DFT results

1. Zr3P (Cmcm), (011) surface: r²SCAN surface energy 1.89 J/m2
2. trigonal silver subfluoride (10-10) deposited on monoclinic gallium oxide (100): r2SCAN+rVV10 (remark: this method failed a lab check: work of separation) work of separation 1.39 J/m²